Task: estimate the r2SCAN meta-GGA result for Mo₂Fe₃Co₂Ni₃ in #6 (1 + 1 superlattice) (remark: doubtful).
Answer: net magnetic moment 1.09 μB per atom

Task: estimate the DFT (PBEsol) result for CaLaGa₄ in #216.
Answer: density of states within about 0.4 eV of the Fermi level 0.534 states/eV per atom